compound & symmetry & case & functional & remark & result \\
\hline
CoU (110) & I2₁3 & t_film = 13.2 Å & PBEsol & - & nearest-neighbor distance averaged over all atoms 2.545 Å; height difference between the highest and lowest nuclei in the film 11.40 Å; smallest interatomic separation 2.496 Å \\
In₃AgAu₆ (010) & P2₁/m & t_film = 4.6 Å & PBEsol & - & nearest-neighbor distance averaged over all atoms 2.768 Å; height difference between the highest and lowest nuclei in the film 2.820 Å; smallest interatomic separation 2.725 Å \\
Ir₂FeTi₃ (110) & P4/mmm & t_film = 4.1 Å & r²SCAN & - & nearest-neighbor distance averaged over all atoms 2.537 Å; height difference between the highest and lowest nuclei in the film 2.442 Å; smallest interatomic separation 2.401 Å \\
Mn3Fe5 & R-3m & (11-20) surface, 6.1 Å film & PBEsol & doubtful & nearest-neighbor distance averaged over all atoms 2.365 Å; height difference between the highest and lowest nuclei in the film 4.898 Å; smallest interatomic separation 2.328 Å \\
In2AlN3 & I-4m2 & (100) surface, 10.1 Å film & HSE06 & - & nearest-neighbor distance averaged over all atoms 1.992 Å; height difference between the highest and lowest nuclei in the film 8.650 Å; smallest interatomic separation 1.833 Å \\
MoNb & - & (110) surface slab, approximately 9 Å thick, with W on the outermost Nb sites & PBEsol & - & nearest-neighbor distance averaged over all atoms 2.644 Å; thickness d from the bottommost to the topmost atom 6.547 Å; separation between a replacement atom and the closest atom in the rest of the thin film 2.628 Å \\
MgHg2S3 & Cmc21 & (100) surface, 12.3 Å film & HSE06 & - & nearest-neighbor distance averaged over all atoms 2.460 Å; height difference between the highest and lowest nuclei in the film 10.38 Å; smallest interatomic separation 2.426 Å \\
Ca₂BaBr₆ (112̄0) & P3̄1m & t_film = 7.4 Å & HSE06 & - & nearest-neighbor distance averaged over all atoms 2.843 Å; height difference between the highest and lowest nuclei in the film 6.033 Å; smallest interatomic separation 2.756 Å \\